Within r2SCAN+D3(BJ), PdPtS4 (space group No. 10) is found to have a density of 6.545 g/cm³, a mean distance to the nearest neighbour of 2.384 Å, a mean distance from Pd to its 6 nearest neighbours of 2.392 Å and a mean distance from Pt to its 6 nearest neighbours of 2.384 Å.
Within LDA, InGa2N3 (space group No. 44) (external pressure of 7.5 GPa) is found to have a volume of 11.8 Å³ per atom.
Within GFN1-xTB (tight binding), WMo2S5Te (space group P3m1) (+1% biaxial strain in the (0001) plane) (remark: doubtful: it relaxed to a cell whose proportions differ from the given one's by over 8%) is found to have a lowest optical phonon at the zone centre (negative if imaginary) of 20.30 cm⁻¹.
In7NAs6 (space group No. 146) was studied in PET-OMat-S (machine-learned potential), where its volume equals 27.2 Å³ per atom.
Within PET-MAD-S 1.6 (machine-learned potential), CGe2Pb2Si3 (space group No. 5) is found to have a volume of 21.9 Å³ per atom.
Within r2SCAN, V5Pd (space group No. 65) (-2.25% uniaxial strain parallel to [001]) is found to have a density of states within about 0.2 eV of the Fermi level of 0.836 states/eV per atom, an energy relative to the unstrained cell of 4.481 meV/atom and a uniaxial stress, positive in tension of -5.066 GPa.
Within r2SCAN+D4, AlNO4 (space group No. 82) is found to have a volume of 10.7 Å³ per atom.
Al2Ir (space group No. 12) was studied in PBEsol, where its longitudinal speed of sound in a polycrystal equals 5.075 km/s, its transverse speed of sound in a polycrystal equals 2.682 km/s and its elastic Debye temperature equals 366.8 K.
ordered Sc0.5In0.5N (space group No. 166) (external pressure of 2 GPa) was studied in LDA, where its theoretical smallest direct gap equals 2.826 eV.
Within HISS, InGa3AlSb5 (space group R3m) is found to have a theoretical band gap of 0.86 eV.
Si3C2 (space group Cm) (-1.6% biaxial strain in the (001) plane) was studied in r2SCAN, where its lowest optical phonon at the zone centre (negative if imaginary) equals 164.7 cm⁻¹.
Rh2Cd3In (space group No. 69) was studied in PBEsol, where its longitudinal speed of sound in a polycrystal equals 4.393 km/s, its transverse speed of sound in a polycrystal equals 2.352 km/s and its elastic Debye temperature equals 286.4 K.
titanium orthosilicate (TiSiO4) (space group No. 216) (biaxial ε∥ = +3%, (001) plane) was studied in r2SCAN, where its energy relative to the unstrained cell equals 10.01 meV/atom and its mean in-plane stress, positive in tension equals 2.689 GPa.
CsAu2F3 (space group Immm) was studied in r2SCAN, where its density equals 7.680 g/cm³, its mean distance to the nearest neighbour equals 2.314 Å, its lattice constant a equals 4.070 Å, its lattice constant b equals 4.136 Å and its mean distance from the Au site to its 5 nearest neighbours equals 2.606 Å.
Si2CGe (space group No. 156) (biaxial ε∥ = +2.4%, (0001) plane) was studied in r2SCAN+SOC, where its theoretical band gap equals 0.00 eV.
Gd5In (space group No. 123) was studied in SevenNet-0 (machine-learned potential), where its volume equals 31.2 Å³ per atom.